Computed values

- VSi2 in P6222, chemical (antisite) disorder, Bragg–Williams order parameter 0.50, with 1 for perfect order and 0 for complete disorder, initialized ferromagnetically: PBEsol (remark: the lattice partly rebuilt itself on relaxing; a cell changed shape, which a film might not allow) typical spacing from one vanadium atom to the closest other vanadium atom 2.63 Å, typical interatomic distance from vanadium to the closest silicon atom 2.44 Å, typical spacing from one silicon atom to the closest other silicon atom 2.45 Å